Computed values

Si2N2O (Cmc21), Ti on Si's site, net spin 0 μB at charge 0 and 1 μB at charge -1 by DFT-r2SCAN (remark: such values missed their lab check) -> PL band width W(0 K) for electron capture by the 0 state 0.57 eV, full width at half maximum of the emission band at 0 K for hole capture at charge -1 0.58 eV
theta-Al2O3 (C2/m), vacancy of Al, on the Al site with 4 O neighbours at a mean 1.77 Å, net spin 1 μB at charge -2 and 0 μB at charge -3 by DFT-HSE06 (remark: an unsure charge correction; such values missed their lab check) -> PL band width W(0 K) for electron capture by the -2 state 0.77 eV, full width at half maximum of the emission band at 0 K for hole capture at charge -3 0.65 eV
diamond (C), titanium substitutional (TiC), spin-polarized, total moment 1 μB at charge state +1 and 0 μB at charge state 0 by DD-r2SCAN (remark: such values missed their lab check) -> PL band width W(0 K) for electron capture by the +1 state 0.34 eV
w-AlN, manganese dopant on an aluminum site (MnAl), spin-polarized, total moment 2 μB at charge state +2 and 3 μB at charge state +1 by DFT-HSE06 (remark: such values missed their lab check) -> PL band width W(0 K) for electron capture by the +2 state 0.64 eV